Computed values

At the PET-OMAD-S (machine-learned potential) level, thallium(I) sulfide in P-3m1, No. 164 shows a bulk modulus of 20 GPa. According to PBEsol, cobalt carbodiimide in P63/mmc, No. 194 has a bulk modulus of 191 GPa. According to PET-OMat-S (machine-learned potential), CePdAs2 in P4/nmm, No. 129 has a bulk modulus of 95 GPa. According to PBEsol, ZrZnPbAl in Pmmm, No. 47 has a bulk modulus of 89 GPa. According to MACE-MPA-0 (machine-learned potential), Ba4PBiO in I4mm has a bulk modulus of 34 GPa. At the PET-OMat-S (machine-learned potential) level, Cd2Hf3O8 in C2/m, No. 12 shows a bulk modulus of 115 GPa. According to PET-OMat-S (machine-learned potential), Cr2In2C in P63/mmc, No. 194 has a bulk modulus of 96 GPa. At the PBEsol level, Fe7Si in I4/mmm, No. 139 shows a bulk modulus of 211 GPa. According to r²SCAN, BaPbPCl in R3m, No. 160 has a bulk modulus of 23 GPa. At the PET-OMAD-S (machine-learned potential) level, CaMgSb2 in I4/mmm, No. 139 shows a bulk modulus of 37 GPa. According to r²SCAN, Pd5Cu3 in I4mm, No. 107 (in the Ag5Cu3 lattice) has a bulk modulus of 98 GPa. According to optPBE-vdW, Ag3Ga in Pm-3m, No. 221 has a bulk modulus of 78 GPa.